With HSE06 + spin-orbit coupling, we obtain for holes in the valence band of NH₄In(HPO₃)₂ in P6₃mc a Seebeck coefficient (1e+18 cm⁻³ doping, 600 K) of 699 μV/K, a Seebeck coefficient (1e+19 cm⁻³ doping, 600 K) of 500 μV/K, a Seebeck coefficient (1e+20 cm⁻³ doping, 600 K) of 302 μV/K and a Seebeck coefficient (1e+21 cm⁻³ doping, 600 K) of 109 μV/K.

With r2SCAN + spin-orbit coupling, we obtain for CB electrons in Cs₄Mg₃H₁₀ in Cmce a Seebeck coefficient (1e+18 cm⁻³ doping, 600 K) of -589 μV/K, a Seebeck coefficient (1e+19 cm⁻³ doping, 600 K) of -392 μV/K, a Seebeck coefficient (1e+20 cm⁻³ doping, 600 K) of -207 μV/K and a Seebeck coefficient (1e+21 cm⁻³ doping, 600 K) of -74 μV/K.

Calculations on holes in the valence band of HgBeS₂ in I4̄2d with r2SCAN + spin-orbit coupling yield a Seebeck coefficient (1e+18 cm⁻³ doping, 600 K) of 686 μV/K, a Seebeck coefficient (1e+19 cm⁻³ doping, 600 K) of 489 μV/K, a Seebeck coefficient (1e+20 cm⁻³ doping, 600 K) of 300 μV/K and a Seebeck coefficient (1e+21 cm⁻³ doping, 600 K) of 144 μV/K.

With r2SCAN + spin-orbit coupling, we obtain for CB electrons in Lu₂ZrO₅ in Cmcm a Seebeck coefficient (1e+18 cm⁻³ doping, 600 K) of -498 μV/K, a Seebeck coefficient (1e+19 cm⁻³ doping, 600 K) of -303 μV/K, a Seebeck coefficient (1e+20 cm⁻³ doping, 600 K) of -133 μV/K and a Seebeck coefficient (1e+21 cm⁻³ doping, 600 K) of -80 μV/K.

Calculations on CB electrons in rucklidgeite (PbBi₂Te₄) with HSE06 + spin-orbit coupling yield a Seebeck coefficient (1e+18 cm⁻³ doping, 600 K) of 12 μV/K, a Seebeck coefficient (1e+19 cm⁻³ doping, 600 K) of -81 μV/K and a Seebeck coefficient (1e+20 cm⁻³ doping, 600 K) of -73 μV/K.

Calculations on holes in the valence band of PbSn₃Te₄ in Pm3̄m with HSE06 + spin-orbit coupling yield a Seebeck coefficient (1e+18 cm⁻³ doping, 600 K) of 32 μV/K, a Seebeck coefficient (1e+19 cm⁻³ doping, 600 K) of 65 μV/K, a Seebeck coefficient (1e+20 cm⁻³ doping, 600 K) of 137 μV/K and a Seebeck coefficient (1e+21 cm⁻³ doping, 600 K) of 67 μV/K.

Calculations on holes in GeAs2O7 in P-1 with r2SCAN + spin-orbit coupling (remark: The holes are so heavy that they may hop rather than move in bands, which the calculation assumes) yield a Seebeck coefficient (1e+18 cm⁻³ doping, 600 K) of 781 μV/K, a Seebeck coefficient (1e+19 cm⁻³ doping, 600 K) of 582 μV/K, a Seebeck coefficient (1e+20 cm⁻³ doping, 600 K) of 384 μV/K and a Seebeck coefficient (1e+21 cm⁻³ doping, 600 K) of 190 μV/K.

With HSE06 + spin-orbit coupling, we obtain for electrons in Al3AsTe3 in Cm a Seebeck coefficient (1e+18 cm⁻³ doping, 600 K) of -570 μV/K, a Seebeck coefficient (1e+19 cm⁻³ doping, 600 K) of -374 μV/K, a Seebeck coefficient (1e+20 cm⁻³ doping, 600 K) of -192 μV/K and a Seebeck coefficient (1e+21 cm⁻³ doping, 600 K) of -72 μV/K.